Crystal & Symmetry & Case & Functional & Remark & Isotropic ¹⁷⁷Hf hyperfine coupling a [MHz] & Axial ¹⁷⁷Hf hyperfine coupling b (A∥ = a + 2b) [MHz] \\
\hline
monoclinic HfO$_{2}$ & No. 14 & Ru incorporated on the Hf sublattice, charge +1, spin 3/2, about C1 symmetry, nucleus: Hf with 7 O at 2.03 to 2.22 Å, 3.18 Å from the atom with the most spin & r²SCAN on HSE06 geometries & hardly checked against measurements for such a metal; the isotropic part lacks core polarization & 9.14 & 0.81 \\
monoclinic ordered Hf$_{0.5}$Zr$_{0.5}$O$_{2}$ & No. 7 & complex formed by F incorporated on the O sublattice and the O vacancy, polar orthorhombic phase, Hf and Zr in alternate (001) planes, charge 0, spin 1/2, on the O site with 2 Hf and 1 Zr at a mean 2.11 Å and the O site with 2 Hf and 2 Zr at a mean 2.19 Å, about C1 symmetry, nucleus: Hf with 5 O at 2.09 to 2.22 Å and 1 F at 2.19 Å, 3.21 Å from the atom with the most spin & PBEsol on HSE06 geometries & hardly checked against measurements for such a metal; the orbital term is left out, and may be large; the isotropic part lacks core polarization & -9.19 & 5.42 \\